When lithium iodide (space group Fm$\bar{3}$m, cubic) is calculated with r²SCANh, the maximum phonon frequency at Γ with the non-analytical term correction is 278 cm^-1 and the wavenumber of the LO mode at the zone centre is 278 cm^-1.